The reaction SiHCl3(g) + H* → SiHCl2* + HCl(g) (exchange with a surface group; the two bonds swap partners) at a surface Ge atom next to Si on hydrogen-passivated silicon (001) surface with 2×1 periodicity (cell cross-section 2.36 nm² parallel to the surface) was studied in r²SCAN+rVV10, where its d(Si–Ge) at the TS (bond formed) equals 2.79 Å, its d(Cl–H) at the TS (bond formed) equals 1.88 Å, its transition-state interatomic distance of the Si–Cl bond broken in the reaction equals 2.84 Å, its transition-state interatomic distance of the Ge–H bond broken in the reaction equals 1.83 Å and its lower bound on the imaginary mode frequency at the first-order saddle point equals 546 cm^-1.